With PBEsol, we obtain for Fe3Co3Pt2 in Fmmm (-2.25% biaxial strain in the (010) plane) a lattice constant a of 7.090 Å, a lattice constant b of 7.484 Å, a lattice constant c of 7.127 Å, a density of 12.90 g/cm³, a mean distance to the nearest neighbour of 2.513 Å and a shortest distance from Fe to its first shell of neighbours of 2.513 Å.